DFT results

VASP (PBE) run on NiSi2 on Si, type A, Ir first, doped to 3 × 10²⁰ cm⁻³ finished: depth of the Fermi level in the slab's own bands = 0.00 eV, decimal logarithm of the specific contact resistivity ρ_c on the n-doped semiconductor = -8.85 Ω cm², decimal logarithm of the specific contact resistivity ρ_c on the p-doped semiconductor = -9.08 Ω cm²
the study of a defect (r²SCAN+rVV10, against HSE06's band edges) run on strontium nitride iodide [#166], Te_I defect finished: energy of formation of the defect with the Fermi energy at the gap centre, in the growth limit that favours it = 1.14 eV, defect-related photoluminescence (PL) peak energy = 1.97 eV
r2SCAN run on Lu3Y2Pt2Pb [#121] finished: ΔE_f = -1.0 eV/atom
VASP (PBEsol, Makov-Payne) run on F–Ti pair in polar HfO2 with F on a 3-fold site for Δμ(O) = −4.5 eV finished: adiabatic detrapping energy of the first captured electron = 1.49 eV, relaxation energy E_rel of the first electron = 0.804 eV, E_B = 0.0773 eV
r²SCAN+U+rVV10 run on HgFe12O13Cl12 [Pm] finished: site magnetic moment (max.) = 3.91 Bohr magnetons, volume magnetization μ_0M = 0.00 T, energy advantage of parallel spin alignment over the best alternative arrangement = -109 meV per magnetic atom
r²SCAN+rVV10 run on NaAlS2 [P3m1] finished: ΔE_f = -1.2 eV/atom
Our DFT code (PBEsol) run on GaAs: GaAs with 2 N and 1 H added, and 2 As and 1 Ga removed, in charge state −2, structure 17218a finished: relative energy (starting structure = 0) = -0.35 eV
PBEsol run on +0.5%-strained heterostructure on GaN with the barrier sequence (AlN)_12(GaN)_2, a top contact of NbC and In incorporated in channel plane 5 (remark: planes in order from the GaN) finished: n_s = 22.9 10¹²/cm², mean height of the potential barrier = 1.99 eV, lowest buckling distance among the nitride planes = 0.56 Å, two-dimensional electron gas (2DEG) depth = 9.47 Å, sub-band separation = 0.833 eV
r2SCAN run on BaRu2Al9 [P6/mmm] finished: cell volume per atom = 19 Å³/atom
r²SCAN+rVV10 run on La2ThBi3 [#139] finished: ΔE_f = -1.1 eV/atom
HSE06 run on GaOCl [Pmmn] finished: theoretical band-gap energy = 5.3 eV
r2SCAN run on Li2Cu3Ge [#166] finished: cell volume per atom = 14 Å³/atom